Simulation summary

We ran PBEsol on HSE06 geometries on the H_i–Zn_Ga pair in GaInO4Zn in P2/m, No. 10 (Ga and Zn ordered in rows, charge +1, spin 1/2, about C1 symmetry, nucleus: Zn with 4 O at 1.93 to 1.99 Å, 2.48 Å from the atom with the most spin) and found that its zinc-67 nuclear quadrupole coupling constant (NQCC) is -6.36 MHz and its local spin population from Voronoi analysis is 0.032 electrons.